ThPb [P4/mmm] was studied in MVS, where its near-Fermi-level density of states (DOS, window half-width ≈ 0.2 eV) equals 0.607 states/eV per atom and its average Fermi velocity equals 4.835 10⁵ m/s.
Within rVV10, the platinum zirconium vanadium telluride PtZrVTe6 [Cm] is found to have a near-Fermi-level density of states (DOS, window half-width ≈ 0.2 eV) of 0.518 states/eV per atom, a spin polarization P close to the Fermi level of 50.38 % and a maximum local spin moment of 1.526 Bohr magnetons.
Within r²SCAN-L, PbHgTe2 [C2/m] is found to have a near-Fermi-level density of states (DOS, window half-width ≈ 0.2 eV) of 0.276 states/eV per atom.
Within HSE03, Co3Ni2 intermetallic [P4/mmm] (+2.25% (110) biaxial strain) is found to have a near-Fermi-level density of states (DOS, window half-width ≈ 0.2 eV) of 0.468 states/eV per atom, a spin polarization P close to the Fermi level of -54.13 % and a maximum local spin moment of 2.136 Bohr magnetons.
Within MS-B86bl, BaPd2Sb2 [I4/mmm] (+1.2% uniaxial strain along [100]) is found to have a near-Fermi-level density of states (DOS, window half-width ≈ 0.2 eV) of 0.410 states/eV per atom, a strain-induced change in total energy of 1.081 meV/atom and a uniaxial stress (tension positive) of 1.191 GPa.
In experiments on NbC (Fm-3m), the shear modulus is 188 GPa (B1, 300 K), the Young's modulus is 580 GPa, the C11 is 620 GPa (rock salt, single crystal) and the C12 is 200 GPa (rock salt, single crystal). rock-salt NbC [Fm-3m] was studied in AM05, where its near-Fermi-level density of states (DOS, window half-width ≈ 0.2 eV) equals 0.356 states/eV per atom, its average Fermi velocity equals 8.279 10⁵ m/s, its G_VRH equals 217.2 GPa, its E_Hill equals 531.4 GPa, its elastic tensor component C11 equals 721.8 GPa and its elastic tensor component C12 equals 118.7 GPa.
Au2Pb5 intermetallic [R-3m] (at 0.5 GPa) was studied in hybrid DFT (HSE06), where its near-Fermi-level density of states (DOS, window half-width ≈ 0.2 eV) equals 0.425 states/eV per atom.
BaLa4Y4 intermetallic [I4/mmm] was studied in vdW-DF3-opt2, where its near-Fermi-level density of states (DOS, window half-width ≈ 0.2 eV) equals 1.525 states/eV per atom.
Within DFT (PBEsol), Sr4Hg5La [P4/mmm] is found to have a near-Fermi-level density of states (DOS, window half-width ≈ 0.2 eV) of 0.682 states/eV per atom, a G_VRH of 20.27 GPa, an E_Hill of 51.50 GPa, an elastic tensor component C11 of 58.51 GPa, an elastic tensor component C12 of 26.65 GPa and an elastic tensor component C13 of 26.47 GPa.
Within DFT (PBEsol), Cd2Pb [Fm-3m] is found to have a near-Fermi-level density of states (DOS, window half-width ≈ 0.2 eV) of 0.316 states/eV per atom, an average Fermi velocity of 9.778 10⁵ m/s, an elastic tensor component C11 of 38.11 GPa, an elastic tensor component C12 of 42.18 GPa and an elastic tensor component C44 of -1.68 GPa.
Within DFT (PBEsol), Hf2Ni4ZnGa intermetallic [P-3m1] (uniaxially strained by +1.6% along [1-100]) is found to have a near-Fermi-level density of states (DOS, window half-width ≈ 0.2 eV) of 0.638 states/eV per atom, a strain-induced change in total energy of 1.669 meV/atom and a uniaxial stress (tension positive) of 2.581 GPa.
NbRuFeIn [F-43m] was studied in vdW-DF, where its near-Fermi-level density of states (DOS, window half-width ≈ 0.2 eV) equals 0.295 states/eV per atom and its average Fermi velocity equals 1.721 10⁵ m/s.